ordered Zr0.5Hf0.5SeTe in P2/m / HSE06+D3(BJ) / density of states within about 0.2 eV of the Fermi energy: 0.080 states/eV per atom / Hill shear modulus: 29.03 GPa / polycrystalline Young's modulus (Hill): 69.24 GPa / Voigt-Reuss-Hill Poisson ratio ν_VRH: 0.193
HfZrZn in P63/mmc, on the lattice of HfZrAl / r²SCAN / density of states within about 0.2 eV of the Fermi energy: 1.228 states/eV per atom / Drude plasma energy ħω_p averaged over directions: 3.793 eV / in-plane Drude plasma frequency: 3.317 eV / Drude plasma energy ħω_p along the c axis: 4.599 eV / ρ0λ averaged over transport directions: 11.12 10⁻¹⁶ Ω m² / basal-plane resistivity scaling figure of merit (ρ0λ): 13.97 10⁻¹⁶ Ω m²
Lu3InS in Pm-3m / WC / density of states within about 0.2 eV of the Fermi energy: 0.471 states/eV per atom
IrNiCuAl in F-43m / r²SCAN / density of states within about 0.2 eV of the Fermi energy: 0.432 states/eV per atom / mean Fermi velocity ⟨vF⟩: 4.718 10⁵ m/s
Sn3InO in Pm-3m, +2% biaxial strain in the (001) plane / HSE06 / density of states within about 0.2 eV of the Fermi energy: 0.372 states/eV per atom / strain energy: 5.868 meV/atom / mean biaxial stress (tension positive): 2.045 GPa
Ni5Al3 in Cmmm / LDA / density of states within about 0.2 eV of the Fermi energy: 0.472 states/eV per atom
VNb2W3 in P4/mmm / LDA / density of states within about 0.2 eV of the Fermi energy: 0.721 states/eV per atom
BaMgPd2Zn2 in P-3m1 / HSE06 / density of states within about 0.2 eV of the Fermi energy: 0.335 states/eV per atom
ScHfCo4 in F-43m / PBEsol / density of states within about 0.2 eV of the Fermi energy: 1.106 states/eV per atom / Hill shear modulus: 92.83 GPa / polycrystalline Young's modulus (Hill): 241.3 GPa / elastic stiffness constant C11: 295.5 GPa / elastic stiffness constant C12: 153.2 GPa / elastic stiffness constant C44: 110.9 GPa
NiLi in Pm-3m / HSE06 / density of states within about 0.2 eV of the Fermi energy: 0.472 states/eV per atom / mean Fermi velocity ⟨vF⟩: 6.398 10⁵ m/s
NiAuSn2 in P-3m1 / r2SCAN+rVV10 / density of states within about 0.2 eV of the Fermi energy: 0.417 states/eV per atom / mean Fermi velocity ⟨vF⟩: 7.858 10⁵ m/s
RuOI2 in Immm / rVV10 / density of states within about 0.2 eV of the Fermi energy: 0.514 states/eV per atom / mean Fermi velocity ⟨vF⟩: 4.984 10⁵ m/s
Mg4ZnAl in I422 / HSE06 / density of states within about 0.2 eV of the Fermi energy: 0.334 states/eV per atom
Ti3VAl2N2 in P3m1 / WC / density of states within about 0.2 eV of the Fermi energy: 0.541 states/eV per atom
Ni3Zn3Al in R-3m / vdW-DF-C09 (remark: doubtful) / density of states within about 0.2 eV of the Fermi energy: 0.339 states/eV per atom
Ti2Ag4Ni2B in I4/mmm / r²SCAN / density of states within about 0.2 eV of the Fermi energy: 0.778 states/eV per atom / spin polarisation of the electronic states near the Fermi level: 50.43 % / maximum local spin moment: 1.479 Bohr magnetons